When neutral V_Te in Cd4Te3Se (space group R3m) (biaxial ε∥ = -3% on (111), 32 atoms/cell) is calculated with HSE06@PBE, the theoretical widest gap near the Fermi level is 1.920 eV and the theoretical gap between filled and empty levels is 1.920 eV. When Sn4SSe2Te (space group Pmmm) is calculated with HSE06 hybrid DFT (remark: doubtful: the step to a band edge, which was taken from another method's bands, may not hold here), the theoretical band gap is 0.00 eV. We ran HSE06@PBE on a hexagonal Na3P(0001) slab (13.2 Å thick layer) (remark: doubtful: the k-mesh, or the interpolation on it, may be too coarse) and found that its theoretical smallest direct gap is 1.099 eV. We ran DFT (PBE) on CuCaH3 (space group Pm-3m) and found that its density of states within about 0.4 eV of the Fermi level is 0.043 states/eV per atom. When the (010) surface of ThTi2O6 (space group C2/m) (3.8 Å film) is calculated with DFT (PBEsol), the surface energy is 0.79 J/m2. We ran PBE+D4 on the (110) surface of rock-salt BaO (space group Fm-3m) (11.9 Å film) and found that its electron affinity is 1.07 eV. In the lab, BaO (Fm-3m) shows an electron affinity of 1.3 eV. When a FeNi(11-20) slab (space group P-6m2) (4.9 Å thick layer) is calculated with DFT (PBE), the density of states within about 0.2 eV of the Fermi level is 0.969 states/eV per atom, the spin polarisation near the Fermi level is -68.01 % and the largest spin moment on one atom is 3.067 μB. When Al_Sn in Sn2Co (space group I4/mcm) (1 of 16 replaced) is calculated with DFT (PBE) (remark: doubtful: it includes the strain energy of another functional's geometry), the substitution energy is -0.33 eV. When an Al3As2Sb(11-20) slab (space group P3m1) (8.3 Å thick layer) is calculated with r2SCAN meta-GGA, the electron affinity is 4.12 eV. We ran r2SCAN meta-GGA on MoWS4 (space group Pmmn) (remark: doubtful: it includes the strain energy of another functional's geometry) and found that its formation energy is -0.94 eV/atom. We ran optB88-vdW on IrYC2 (space group Amm2) and found that its density of states within about 0.2 eV of the Fermi level is 0.239 states/eV per atom and its mean Fermi velocity is 4.112 10⁵ m/s. We ran DFT (PBE) on a Ga2SiTe(11-20) slab (space group P3m1) (6.2 Å thick layer) and found that its ionization potential is 4.99 eV. We ran DFT (PBE) on PtF4 (space group Fdd2) and found that its theoretical band gap is 1.27 eV. When a (110) film of BP (about 8 Å thick) is calculated with HSE06@PBE, the electron affinity is 4.79 eV. We ran DFT (PBEsol) on NbZrO4 (space group P4/mmm) (remark: doubtful) and found that its density of states within about 0.4 eV of the Fermi level is 0.544 states/eV per atom. We ran r2SCAN meta-GGA on Ta2LiKO6 (space group R3) and found that its lattice constant a is 5.550 Å, its lattice constant c is 13.91 Å, its density is 6.765 g/cm³, its mean distance to the nearest neighbour is 2.007 Å and its mean distance from Ta to its 6 nearest neighbours is 1.995 Å. We ran DFT-LDA on a neutral As-on-Al antisite in CuAu-ordered InAlAs2 (space group P-4m2) (under +2% of biaxial strain in the (001) plane, 32-atom cell, from the pure elements) and found that its formation energy is 2.09 eV. When a NiPdGeSi(110) slab (space group Pmm2) (4.6 Å thick layer) is calculated with DFT (PBEsol), the surface energy is 0.96 J/m2. We ran DFT-LDA on Ti2CSn MAX phase and found that its density of states within about 0.4 eV of the Fermi level is 0.469 states/eV per atom. When a neutral Ta-on-Hf antisite in HfTa2C3 (space group P-3m1) (24-atom cell, from the pure elements) is calculated with DFT (PBE), the formation energy is 0.94 eV. We ran PET-MAD-S 1.6 (machine-learned potential) on BiRb2K (space group F-43m) and found that its shear modulus (Hill average) is 4.94 GPa, its Young's modulus (Hill average) is 13.02 GPa, its highest zone-centre vibration of the computed cell is 101.6 cm⁻¹ and its Poisson's ratio (Hill average) is 0.317. When BaSrPb2O6 (space group Imm2) is calculated with r2SCAN meta-GGA (remark: doubtful), the hole mass (harmonic mean over directions) is 0.868 m_e. When Ni_Ir in IrSi (space group P2_13) (1 of 16 replaced) is calculated with r2SCAN meta-GGA (remark: doubtful), the substitution energy is 0.25 eV. We ran DFT (PBEsol) on the (11-20) surface of NiTeSe (space group P3m1) (3.7 Å film) and found that its ionization potential is 4.38 eV. We ran DFT-LDA on CuSrBaO3 (space group Imm2) and found that its volume is 15.0 Å³/atom. We ran DFT (PBEsol) on the (11-20) surface of TaVC (space group P3m1) (6.0 Å film) and found that its mean distance to the nearest neighbour is 2.015 Å, its distance between the film's outermost nuclei is 4.478 Å and its shortest distance between two atoms is 1.928 Å. We ran DFT (PBEsol) on O_N in Ti4CN (space group I-4m2) (1 of 5 replaced) and found that its lattice constant a is 4.157 Å, its lattice constant c is 8.800 Å, its mean distance from the doped site to its 6 nearest neighbours is 2.089 Å and its change in volume per atom is -0.119 %. When neutral V_Se (site 3 of 4) in Ga2TeSe (space group P3m1) (48-atom supercell, referenced to the pure elements) is calculated with PBE+D3(BJ), the formation energy is 3.11 eV. When a neutral Pb-on-Sn antisite in PbSnSeTe (space group R3m) (28-atom cell, from the pure elements) is calculated with PET-OMat-S (machine-learned potential), the formation energy is -0.23 eV. We ran DFT (PBE) on neutral Ge_Si (site 3 of 13) in GeSi13 (space group Cm) (42-atom cell, Si-rich growth conditions) (remark: doubtful: it includes the strain energy of another functional's geometry) and found that its formation energy is -0.05 eV. When a wurtzite AlSb(11-20) slab (13.0 Å thick layer) is calculated with rSCAN, the electron affinity is 3.87 eV. Measurements on AlSb (zincblende, F-43m) find an electron affinity of 3.64 eV (298 K). We ran SCAN on an inverse Heusler AlCoMn2(110) slab (space group F-43m) (8.0 Å thick layer) (remark: doubtful) and found that its work function is 4.60 eV.